* reaction Ru(C2H5)Cp(CO)2* → Ru(cyclo[CCHCHCHCH])(C2H5)(CO)2* + H* on Ru(10-15) precovered with 8.9 O per nm², slab area 1.69 × 10⁻¹⁴ cm² per cell: r²SCAN+rVV10//rev-vdW-DF2 (remark: the same calculation in rev-vdW-DF2 missed its lab check on clean surfaces' barriers; the layer rearranges into a higher form than its reference, and a lower one may exist; the layer has a lower arrangement that the search missed; the search may have missed a lower arrangement of the layer) activation barrier from the adsorbed reactant 0.71 eV
* surface reaction IrF_ad → Ir_ad + F_ad on Si/Ir(111) (Si precoverage 16.5 atoms nm⁻²), slab area 1.03 × 10⁻¹⁴ cm² per cell: r²SCAN+rVV10//rev-vdW-DF2 (remark: the same calculation in rev-vdW-DF2 missed its lab check on clean surfaces' barriers; the surface itself rearranges; the layer rearranges into a lower form than its reference; the layer has a lower arrangement that the search missed; counts from the reactant's rearranged layer; the top may be too high, as its layer is in a higher form than the reactant's; the layer is metastable) activation barrier from the adsorbed reactant 0.50 eV
* breakup of the adsorbed Rh(hfac)(CO)$_2$ complex into surface-bound Rh(CO)$_2$ and hfac fragments on the rhodium (100) surface, hfac: hexafluoroacetylacetonate: optB88-vdW//rev-vdW-DF2 (remark: the same calculation in rev-vdW-DF2 missed its lab check; the saddle has no imaginary mode on a rigid slab; the barrier may be too low, as DFT didn't follow the whole path) activation barrier from the adsorbed reactant 0.90 eV, energy of the transition state relative to the gas-phase reactant -3.33 eV
* the reaction CH3CH2OH* → CH3CHOH* + H* on Mo(110) precovered with 2.3 (Cp) per nm², 1.75 nm² cell: RPBE//rev-vdW-DF2 (remark: the reactant is unbound in this method, so this means little) activation barrier from the adsorbed reactant 0.99 eV